Calculated properties

r²SCAN on HSE06 geometries run on wurtzite gallium nitride (space group P63mc), Na atom occupying a Ga lattice site (Na_Ga), charge 0, spin 1, about Cs symmetry, nucleus: Ga with 4 N at 1.87 to 1.98 Å, 3.96 Å from the atom with the most spin (remark: the isotropic part lacks core polarization; in a test radical the isotropic part was over 25% off the all-electron value) finished: isotropic hyperfine parameter a(⁶⁹Ga) = -13.4 MHz, axial hyperfine coupling constant b of ⁶⁹Ga (with A∥ = a + 2b) = 0.16 MHz
HSE06 run on β-gallium oxide, Co atom occupying a Ga lattice site (Co_Ga), charge +1, spin 1/2, on the Ga site with 6 O at a mean 2.00 Å, about Cs symmetry, nucleus: Ga with 4 O at 1.82 to 1.90 Å, 3.3 Å from the atom with the most spin (remark: the isotropic part lacks core polarization) finished: isotropic hyperfine parameter a(⁶⁹Ga) = 12.5 MHz, axial hyperfine coupling constant b of ⁶⁹Ga (with A∥ = a + 2b) = 1.77 MHz